Calculated properties

At the HISS level, a nearest-neighbor S_C–Vac_C pair in 4H-carborundum (hh configuration (hexagonal C site + hexagonal C site), total magnetic moment 1 μB for q = +1 and 0 μB for q = 0) (remark: such values missed their lab check) shows a ΔE_rel at q = +1, initial geometry q = 0 of 0.60 eV, a Huang–Rhys factor S for relaxation in charge state +1 from the geometry of charge state 0 of 14, an effective phonon energy ħΩ in charge state +1, along the +1/0 configuration coordinate of 39 meV, a ΔE_rel at q = 0, initial geometry q = +1 of 0.63 eV, a Huang–Rhys factor S for relaxation in charge state 0 from the geometry of charge state +1 of 13 and an effective phonon energy ħΩ in charge state 0, along the +1/0 configuration coordinate of 44 meV.
At the HISS level, C on Si's site next to C on Si's site in diamond cubic Si in Fd-3m (net spin 0 μB at charge 0 and 1 μB at charge -1) (remark: the spin is unsure; may be a broken-symmetry spin state; the pair isn't bound at some charges; such values missed their lab check) shows a ΔE_rel at q = 0, initial geometry q = -1 of 0.15 eV, a Huang–Rhys factor S for relaxation in charge state 0 from the geometry of charge state -1 of 3.9, an effective phonon energy ħΩ in charge state 0, along the 0/-1 configuration coordinate of 38 meV, a ΔE_rel at q = -1, initial geometry q = 0 of 0.14 eV, a Huang–Rhys factor S for relaxation in charge state -1 from the geometry of charge state 0 of 3.7 and an effective phonon energy ħΩ in charge state -1, along the 0/-1 configuration coordinate of 39 meV.